Calculated properties

formula & system & theory & remark & ¹⁷O C_Q [MHz] \\
\hline
a-InGaZnO4 obtained at a quenching rate of 3 K ps⁻¹ & O atom (bonded to 1 In, 1 Ga and 1 Zn; 3.33 Å from the defect) at an O vacancy holding one H (charge -1; as H on metal; the missing O was bonded to 2 In and 1 Zn; nearest metals Zn at 1.4 Å, Ga at 1.5 Å, In at 2.4 Å, Zn at 2.9 Å and Zn at 3.5 Å) & HSE06 on r2SCAN geometries & such values missed their lab check; a learned potential made the glass; metals trap two of the electrons, and in HSE06 such forms are almost never as stable as charge +1 & 5.44 \\